Ba4AlIr2O10 in Cmc21
functional: r²SCAN
mean Bader charge on barium atoms: 1.60 e
mean Bader charge on aluminum atoms: 2.57 e
mean Bader charge on iridium atoms: 1.74 e
mean Bader charge on oxygen atoms: -1.25 e

Y₃MgCo₂ in P4/mmm
functional: r²SCAN
mean Bader charge on yttrium atoms: 1.31 e
mean Bader charge on magnesium atoms: -0.47 e
mean Bader charge on cobalt atoms: -1.73 e